Computed values

rearranged form of amorphous Si3N4 with F and NH, one impact of a neutral 25 eV He atom, incident along the normal, on a line that passes 1.77 Å from H 0.7 Å above the top and 1.30 Å from N at the top, slab at 0 K, depths below the host's highest atom, negative above it; r2SCAN molecular dynamics (remark: one trajectory, not a mean; a learned potential made the glass); ΔE_pot at 0.4 fs: 0.01 eV; ΔE_pot at 2.2 fs: 0.06 eV; ΔE_pot at 4.1 fs: 0.46 eV; ΔE_pot at 6 fs: 2.16 eV; ΔE_pot at 8.1 fs: 5.40 eV; ΔE_pot at 10.3 fs: 9.68 eV
surface obtained by adding 10.2 Cl atoms per nm² to pristine Si(100) with tilted dimers in p(2×2) order, one impact of a neutral 25 eV Kr atom, incident along the surface normal, aim point 0.1 Å from the topmost Si, trajectory 1.85 Å from Cl (1.0 Å above the top) and 0.10 Å from a top Si, T = 0 K, depth measured down from the topmost host atom (negative above); r2SCAN molecular dynamics (remark: one trajectory, not a mean); ΔE_pot at 77.1 fs: 13.86 eV; ΔE_pot at 119.1 fs: 13.30 eV; ΔE_pot at 245.1 fs: 14.13 eV; ΔE_pot at 371.1 fs: 12.68 eV; ΔE_pot at 497.1 fs: 10.11 eV; ΔE_pot at 623.1 fs: 8.51 eV
fluorinated bixbyite Y2O3(111), with 9.3 F per nm², recoil ejection of O from the surface, one trajectory with 10.97 eV imparted along the outward normal to O lying 0.35 Å below the uppermost atom and held to the surface by 3 O-Y bonds, 1.94 nm² surface cell at 0 K; r2SCAN molecular dynamics; ΔE_pot at 50.41 fs: 8.87 eV; ΔE_pot at 62.06 fs: 9.10 eV
(100) germanium substrate, originally bare with buckled dimers in a p(2×2) pattern, that has taken up 0.8 × 10¹⁴ HCl/cm², recoil ejection of GeCl from the surface, single 6.716 eV recoil event, entire GeCl fragment knocked perpendicularly away from the surface, initially held by 3 Ge–Ge bonds with its Ge atom 2.04 Å lower than the highest atom, lateral cell area 1.28 nm², 0 K; r2SCAN molecular dynamics; ΔE_pot at 165.79 fs: 4.93 eV; ΔE_pot at 209.79 fs: 5.22 eV; ΔE_pot at 260.39 fs: 5.37 eV
N-modified Mo(100) (7.6 N nm⁻² added to the bare surface), recoil ejection of Mo from the surface, θ = 0° kick along the outward normal to Mo, 7.991 eV, anchored by 9 Mo-Mo and 4 Mo-N bonds, 0.35 Å below the highest atom, 0.79 nm² cell, 0 K, single trajectory; r2SCAN molecular dynamics; ΔE_pot at 14.45 fs: 1.00 eV; ΔE_pot at 26.89 fs: 2.10 eV; ΔE_pot at 43.38 fs: 3.72 eV; ΔE_pot at 63.03 fs: 5.01 eV; ΔE_pot at 88.29 fs: 5.55 eV; ΔE_pot at 119.17 fs: 6.10 eV
single layer of MoS2, one impact of a neutral 25 eV Ne atom, normally incident, aimed 1.44 Å from one top-layer S atom and 1.89 Å from another, substrate temperature 0 K, depths relative to the highest substrate atom, negative above it; r2SCAN molecular dynamics (remark: one trajectory, not a mean); ΔE_pot at 24.5 fs: 10.33 eV; ΔE_pot at 31.2 fs: 13.13 eV; ΔE_pot at 49.7 fs: 14.10 eV; ΔE_pot at 95 fs: 18.05 eV; ΔE_pot at 144.7 fs: 10.27 eV; ΔE_pot at 169.7 fs: 11.65 eV
initially bare cubic TaN(100), then modified (N replaced by O: 5.2 per nm²), recoil ejection of N from the surface, one trajectory with 11.41 eV imparted along the outward normal to N lying 2.38 Å below the uppermost atom and held to the surface by 4 N-Ta bonds, 0.77 nm² surface cell at 0 K; r2SCAN molecular dynamics; ΔE_pot at 4.39 fs: 1.34 eV; ΔE_pot at 9.15 fs: 2.82 eV; ΔE_pot at 14.41 fs: 4.67 eV; ΔE_pot at 20.74 fs: 7.06 eV; ΔE_pot at 30.18 fs: 7.89 eV; ΔE_pot at 42.77 fs: 8.56 eV
rearranged amorphous Al2O3 with F, recoil ejection of AlF from the surface, one trajectory at a recoil energy of 20.1 eV, collective outward-normal kick to AlF including bridging ligands, 3 Al-O and 1 F-Al surface bonds, Al 2.74 Å below the highest atom, 1.11 nm² cell, 0 K; r2SCAN molecular dynamics (remark: a learned potential made the glass); ΔE_pot at 5.92 fs: 1.58 eV; ΔE_pot at 12.05 fs: 3.72 eV; ΔE_pot at 18.43 fs: 5.71 eV; ΔE_pot at 24.96 fs: 7.39 eV; ΔE_pot at 33.74 fs: 9.08 eV; ΔE_pot at 43.86 fs: 9.81 eV